{"compound": "Ta5VPt2", "space_group": "P-4m2", "method": "MACE-MPA-0 (machine-learned potential)", "remark": "without LO-TO splitting", "highest zone-center phonon frequency [cm⁻¹]": 178}